Computed values

Compound	Space group	Functional	Remark	Result
BaSrW2O8	I-4m2	r2SCAN shifted to the HSE06 gap	-	E_onset (direct absorption, α = 1/μm) 6.25 eV; calculated optical absorption onset relative to E_g 0.13 eV; E_onset (direct absorption, α = 10/μm) 6.64 eV; α at 589 nm (direct transitions only) 0.00 per μm; ideal solar conversion efficiency of a 0.5 micron thick PV cell without phonon-assisted absorption 0.0 %
AgBi2O4	P4/ncc	r2SCAN	-	m_e* 3.70 m_e
SrPdAgSn2	I-4m2	r2SCAN	-	plasma frequency 5.32 eV; RMS Fermi velocity 7.67 ×10⁵ m/s; interconnect figure of merit ρλ 14.3 ×10⁻¹⁶ Ω m²; lowest plasma frequency ω_p 5.00 eV; maximum plasma frequency 5.91 eV; resistivity × MFP along the best axis 12.9 ×10⁻¹⁶ Ω m²
Cs2NpPuSe4	P2/m	r2SCAN+rVV10	-	magnitude of the Np spin magnetic moment with spin-orbit coupling 3.58 μB; magnitude of the Pu spin magnetic moment with spin-orbit coupling 4.71 μB; total m_s (with SOC) 8.73 μB per formula unit
Sr2Mg3Cu2	C2/m	r2SCAN	metallic, and in good metals electrons carry most of the heat	B/G 1.81; P-wave velocity V_P 4.14 km/s; shear wave velocity 2.33 km/s; Debye sound velocity v_D 2.60 km/s; θ_D 263 K; κ_L,min 0.57 W/m-K
Hf2TiRu3	P4/mmm	r2SCAN	-	mean Bader charge on hafnium atoms 1.56 e; mean Bader charge on titanium atoms 1.46 e; mean Bader charge on ruthenium atoms -1.53 e
Ca3Rh7Zn2	R-3m	r2SCAN	-	PDOS(E_F) of calcium 3d orbitals per eV per atom of Ca 0.12; PDOS(E_F) of rhodium 4d orbitals per eV per atom of Rh 1.01; PDOS(E_F) of zinc 3d orbitals per eV per atom of Zn 0.021
Ba3CaNp2O9	C2	r2SCAN+U	-	electric field gradient (EFG) V_zz at calcium nuclei 1.29 ×10²¹ V/m²; EFG asymmetry parameter η at the Ca site 0.12; magnitude of the Ca quadrupole coupling constant 1.27 MHz; maximum calcium nuclear quadrupole resonance (NQR) frequency 0.272 MHz
K2CuGeBr5	Cmc21	r2SCAN+rVV10 shifted to the HSE06 gap	-	RI (long-wavelength limit) 1.98; high-frequency dielectric constant 3.92; real part of the complex refractive index at 589 nm 2.05; Δn (long-wavelength limit) 0.062; birefringence at 589 nm 0.076; E_onset (direct absorption, α = 1/μm) 3.43 eV
KSrFeCmO6	F-43m	r2SCAN+U	-	PDOS(E_F) of strontium 4d orbitals per eV per atom of Sr 0.001; PDOS(E_F) of iron 3d orbitals per eV per atom of Fe 0.001; Cm 6d PDOS at E_F (states/eV/Cm atom) 0.00; Cm 5f PDOS at E_F (states/eV/Cm atom) 0.12; PDOS(E_F) of oxygen 2p orbitals per eV per atom of O 0.044
C10H23N2O2PS2	P-1	r2SCAN+rVV10 shifted to the HSE06 gap	-	E_onset (direct absorption, α = 1/μm) 4.96 eV; calculated optical absorption onset relative to E_g 0.15 eV; E_onset (direct absorption, α = 10/μm) 5.08 eV; α at 589 nm (direct transitions only) 0.00 per μm; ideal solar conversion efficiency of a 0.5 micron thick PV cell without phonon-assisted absorption 0.0 %
Y4NiSn8	Pmm2	r2SCAN	-	calculated SOC-corrected band gap 0.00 eV